[DFT-r2SCAN] monoclinic Ag4AuSb (space group Pm, monoclinic): ΔEf = 0.05 eV atom⁻¹
[r2SCAN+rVV10] monoclinic OsC3O3I2 (space group C2/m, monoclinic): ΔEf = -0.66 eV atom⁻¹
[r2SCAN+rVV10] TlLaCdBr6 (space group P-31c): ΔEf = -1.51 eV atom⁻¹
[r2SCAN+rVV10] monoclinic Cs2ThTe3 (space group C2/m, monoclinic): ΔEf = -1.47 eV atom⁻¹
[DFT-r2SCAN] tetragonal TiVMn2 (space group P4/mmm, tetragonal): ΔEf = -0.18 eV atom⁻¹
[DFT-r2SCAN] rhombohedral Nb2V3Fe (space group R-3m, rhombohedral): ΔEf = -0.07 eV atom⁻¹
[r2SCAN+rVV10] rhombohedral CsTl2BiI6 (space group R3, rhombohedral): ΔEf = -0.81 eV atom⁻¹
[DFT-r2SCAN] ScPdPt (space group P63/mmc): ΔEf = -1.06 eV atom⁻¹
[DFT-r2SCAN] rhombohedral Tl4CaCdO8 (space group R3m, rhombohedral): ΔEf = -1.17 eV atom⁻¹
[DFT-r2SCAN] Nd2Co12P7 (space group P-6): ΔEf = -0.68 eV atom⁻¹
[r2SCAN+rVV10] rhombohedral CsK2AcI6 (space group R3, rhombohedral): ΔEf = -1.72 eV atom⁻¹
[DFT-r2SCAN] monoclinic Ni6AuZn5 (space group P2/m, monoclinic): ΔEf = -0.19 eV atom⁻¹